{"compound": "ferroelectric orthorhombic hafnia", "system": "F(O)–Zr(Hf) center, charge 0, spin 1/2, on the O site with 3 Hf at a mean 2.10 Å, about C1 symmetry, nucleus: Hf with 7 O at 2.05 to 2.23 Å, 3.38 Å from the atom with the most spin", "method": "HSE06 hybrid DFT", "remark": "hardly checked against measurements for such a metal; the electron may be partly the host's own; the isotropic part lacks core polarization", "¹⁷⁷Hf Fermi contact hyperfine interaction [MHz]": 25.0, "¹⁷⁷Hf anisotropic hyperfine parameter b (A∥ = a + 2b) [MHz]": -0.78}